DFT results

- niobium gallium carbide MAX phase (space group No. 194), +1.2% biaxial strain in the (11-20) plane: r²SCAN (remark: without LO-TO splitting) top optical phonon 635 cm⁻¹
- IrPdAl4 (space group No. 12): MACE-MPA-0 (machine-learned potential) (remark: without LO-TO splitting) top optical phonon 407 cm⁻¹
- InAlSb2 (space group R3m), +0.8% uniaxial strain along [11-20]: PBEsol (remark: without LO-TO splitting) top optical phonon 313 cm⁻¹
- Ca6AgAuAl4 (space group No. 139), on the lattice of Ca6AgAuIn4: r²SCAN (remark: without LO-TO splitting) top optical phonon 210 cm⁻¹
- ZrGa2 (space group No. 191): r²SCAN (remark: without LO-TO splitting) top optical phonon 298 cm⁻¹
- CaAg3Ga (space group I4mm), on the lattice of BaAg3Ga: PET-OMat-S (machine-learned potential) (remark: without LO-TO splitting) top optical phonon 154 cm⁻¹
- SrGa2H6 (space group No. 160), on the lattice of RaGa2H6: rVV10 (remark: without LO-TO splitting) top optical phonon 1744 cm⁻¹
- Ra2ZnSeO6 (space group No. 225): AM05+U (remark: without LO-TO splitting) top optical phonon 567 cm⁻¹